Computed values

| compound | symmetry | theory | correction by diffusion Monte Carlo to the cohesive energy [eV per atom] |
|---|---|---|---|
| YScO3 | R3c | diffusion Monte Carlo on cohesion (with LDA's fixed nodes, against r2SCAN) | 0.06 |
| RbP3O8 | P-3 | diffusion Monte Carlo on cohesion (with LDA's fixed nodes, against r2SCAN) | -0.03 |
| BeB<sub>7</sub> | Cm | diffusion Monte Carlo on cohesion (with LDA's fixed nodes, against r2SCAN) | -0.22 |
| Y<sub>4</sub>C<sub>3</sub> | I-43d | diffusion Monte Carlo on cohesion (with LDA's fixed nodes, against r2SCAN+rVV10) | -0.09 |